According to rev-vdW-DF2, Cl transfer from adsorbed SiClCH3 to the Si/Ti-terminated C54-TiSi2(131) surface (unit cell with a < b < c) to give SiCH3* and Cl* has a d(Si–Cl) at the transition state for the bond being cleaved of 2.39 Å, an absolute value of the transition-state imaginary frequency, frozen slab of 26 cm⁻¹, a net atomic Bader charges summed over the adsorbate in the transition state of -0.41 e and a zero-point energy contribution to the forward activation barrier of 0.00 eV.